Simulation summary

When the (100) surface of NbNiSi2 [P4/nmm] (3.5 Å thick film) is calculated with hybrid DFT (HSE06), the highest spin moment of any atom is 0.024 Bohr magnetons.
We ran DFT (PBEsol) on SrPdTe [I41md] and found that its theoretical band gap is 0.00 eV.
We ran DFT (PBEsol) on MgZn4Se4Te [Imm2] and found that its formation enthalpy is -0.71 eV/atom.
When a neutral Sn-site vacancy in CuPtSn2Zn3 [P6_3/mmc] (42-atom cell, chemical potentials of the pure elements) is calculated with SevenNet-0 (machine-learned potential), the formation energy is 0.79 eV.
We ran BEEF-vdW on As2Co2Ti [P-3m1] and found that its density of electronic states g(E) within roughly 0.4 eV on either side of the Fermi level is 0.864 states/eV per atom.
When the (010) surface of CdCuGaS3 [Cm] (7.7 Å thick film) is calculated with DFT (PBEsol), the electron affinity is 4.01 eV.
We ran SevenNet-0 (machine-learned potential) on GeTaY [P4/nmm] (remark: without LO-TO splitting) and found that its ω_max(Γ) is 165 cm^-1.
We ran TASK on the (010) surface of AuBaScSe3 [P2_1/m] (8.1 Å thick film) and found that its E_vac − E_VBM is 4.90 eV.